Computed values

1. magnesium acetylide (MgC2) in P42/mnm, no. 136, (100)-oriented surface, d_slab = 7.8 Å: HSE06 mean distance to the nearest neighbour 1.550 Å, distance between the film's outermost nuclei 6.755 Å, shortest distance between two atoms 1.243 Å
2. Au2RhZn3 (110) in P4/mmm, no. 123, d_slab = 6.4 Å: PET-OMat-S (machine-learned potential) surface energy 0.99 J/m²
3. MnP-type PdSi in Pnma: r2SCAN density of states within about 0.4 eV of the Fermi level 0.264 states/eV per atom
4. cubic perovskite strontium ferrate(IV) in Pm-3m, no. 221, iron-site antimony, 1/7 substitution: r²SCAN+rVV10 density of states within about 0.4 eV of the Fermi level 0.143 states/eV per atom, spin polarisation near the Fermi level 16.59 %, net spin moment of the cell 24.94 μB, largest spin moment on one atom 3.457 μB
5. SiTaV (100) in P4/nmm, no. 129, d_slab = 12.3 Å: r2SCAN work function 4.38 eV
6. CoCu3Ti4 in I4mm, no. 107: EAM (force field) bulk modulus 112 GPa
7. ordered HgS0.5Se0.5 (110) in I-42d, no. 122, d_slab = 8.5 Å: HISS ionization energy 6.22 eV
8. Cl6CrCs2Pb in I4/m, no. 87, lead-site gold, 1/4 substitution: MACE-MPA-0 (machine-learned potential) substitution energy 1.78 eV
9. Ag2Ca2Ge2La, thin (11-20)-oriented layer, film thickness ~11 Å, plane indexed on the ordered lattice: HSEsol calculated band gap 0.00 eV
10. MgN8Sc6Sn in P-42m, no. 111, neutral nitrogen vacancy (next to 1 Mg and 3 Sc), 32-atom cell, μ_i = μ_i(pure element): r²SCAN+rVV10 (remark: doubtful: it includes the strain energy of another functional's geometry) formation energy 4.33 eV
11. Ba3Pt3Sr in R-3, no. 148: rev-vdW-DF2 density of states within about 0.4 eV of the Fermi level 0.495 states/eV per atom
12. Pb4S7Sn3 in R3m, no. 160: PBEsol elastic constant C33 86.61 GPa, elastic constant C44 52.03 GPa, Poisson's ratio (Hill average) 0.265